Calculated properties

Within PBEsol, B substituting for C in Ti6CSb2 (P-62m) (1 in 6) is found to have a density of states within about 0.4 eV of the Fermi level of 0.881 states/eV per atom.
Neutral B in an interstitial position (Bᵢ) in Al₃AuCa₃Ge₂ (P31m) (calculated in a cell of 27 atoms) was studied in SCAN, where its density of states within about 0.4 eV of the Fermi level equals 0.243 states/eV per atom.
Neutral H in an interstitial position (Hᵢ) in AgAuPt₂Sc₄ (R-3m) (calculated in a cell of 32 atoms) was studied in HSE06, where its density of states within about 0.4 eV of the Fermi level equals 0.482 states/eV per atom.
YCoAl5 (P4/mmm) was studied in LDA, where its density of states within about 0.4 eV of the Fermi level equals 0.316 states/eV per atom.
CSi₆Sn (P3m1) was studied in WC (remark: doubtful: the k-mesh, or the interpolation on it, may be too coarse), where its density of states within about 0.4 eV of the Fermi level equals 0.157 states/eV per atom.
Hf2Ni (I4/mcm) was studied in r2SCAN (remark: doubtful: the average over energy may be far from the value at the Fermi level itself, and can even change the other way), where its density of states within about 0.4 eV of the Fermi level equals 1.042 states/eV per atom.
Within LDA, Sb at the Se position (SbSe) (site 3 of 5) in Hf₂Pt₂Se₅Te₃ (Pm) (substituted fraction x = 1/10) is found to have a density of states within about 0.4 eV of the Fermi level of 0.288 states/eV per atom.
Within PBEsol, neutral antisite Ga on the Zn sublattice (GaZn) in GaMg₆Zn (C2/m) (calculated in a cell of 32 atoms) is found to have a density of states within about 0.4 eV of the Fermi level of 0.403 states/eV per atom.
Within r²SCAN+rVV10, a neutral Al-on-Ti antisite in Ti2NbRu6Al3 (C2/m) (24-atom cell) is found to have a density of states within about 0.4 eV of the Fermi level of 0.620 states/eV per atom.
Ir substituting for Pt (site 1 of 7) in Pt11Al5 (P2/m) (1 in 22) was studied in PBEsol, where its density of states within about 0.4 eV of the Fermi level equals 0.366 states/eV per atom.
Within r2SCAN, MoTa₇ (Im-3m) is found to have a density of states within about 0.4 eV of the Fermi level of 1.161 states/eV per atom.
Neutral antisite Ru on the Ti sublattice (RuTi) in Al₂IrRu₃Ti₂ (P4/mmm) (calculated in a cell of 32 atoms) was studied in LDA, where its density of states within about 0.4 eV of the Fermi level equals 0.399 states/eV per atom.
Si at the Fe position (SiFe) (4-fold site) in Fe₃O₄ (iron(II,III) oxide) (I4₁/amd) (substituted fraction x = 1/12) was studied in PBEsol (remark: doubtful: two programs disagree under PBEsol), where its density of states within about 0.4 eV of the Fermi level equals 0.892 states/eV per atom.
Ga at the Mg position (GaMg) in CuMgP (P6₃/mmc) (12.5% Ga substitution) was studied in r2SCAN, where its density of states within about 0.4 eV of the Fermi level equals 0.154 states/eV per atom.
A neutral Ta-on-W antisite in TaWMoSi6 (I4mm) (36-atom cell) was studied in optB88-vdW, where its density of states within about 0.4 eV of the Fermi level equals 0.223 states/eV per atom.
ZrTi3Mn2 (P4/mmm) was studied in HSE06, where its density of states within about 0.4 eV of the Fermi level equals 0.597 states/eV per atom, its shear modulus (Hill average) equals 66.13 GPa, its Young's modulus (Hill average) equals 171.8 GPa, its elastic constant C11 equals 301.9 GPa, its elastic constant C12 equals 79.73 GPa and its elastic constant C13 equals 82.02 GPa.
Neutral antisite S on the Sn sublattice (S_Sn) in S₃SnTeV (P3m1) (calculated in a cell of 24 atoms) was studied in HSE06+D3(BJ), where its density of states within about 0.4 eV of the Fermi level equals 0.157 states/eV per atom, its spin polarisation near the Fermi level equals 46.16 %, its net spin moment of the cell equals 6.079 μB and its largest spin moment on one atom equals 1.705 μB.
Within AM05, cubic potassium copper fluoride is found to have a density of states within about 0.4 eV of the Fermi level of 0.335 states/eV per atom.
A neutral C interstitial in ZrCo4Pd (F-43m) (24-atom cell) was studied in v2-sregTM, where its density of states within about 0.4 eV of the Fermi level equals 1.020 states/eV per atom, its spin polarisation near the Fermi level equals -56.49 %, its net spin moment of the cell equals 21.39 μB and its largest spin moment on one atom equals 1.705 μB.
Cr at the Rh position (CrRh) in CsCl-type InRh (Pm-3m) (substituted fraction x = 1/16) was studied in TPSS, where its density of states within about 0.4 eV of the Fermi level equals 0.495 states/eV per atom, its spin polarisation near the Fermi level equals 1.93 %, its net spin moment of the cell equals 2.39 μB and its largest spin moment on one atom equals 3.300 μB.
Within rev-vdW-DF2, Pd2BiTe3 (P-3m1) is found to have a density of states within about 0.4 eV of the Fermi level of 0.494 states/eV per atom.
Within PBEsol, Hf2V3Mo2 (C2/m) is found to have a density of states within about 0.4 eV of the Fermi level of 1.330 states/eV per atom.
Fe5CoGe6 (P2/m) was studied in r²SCAN+rVV10, where its density of states within about 0.4 eV of the Fermi level equals 0.645 states/eV per atom, its spin polarisation near the Fermi level equals -19.36 % and its largest spin moment on one atom equals 2.383 μB.
Within PBEsol, AuGa₃Sc₄ (P4/mmm) is found to have a density of states within about 0.4 eV of the Fermi level of 0.674 states/eV per atom.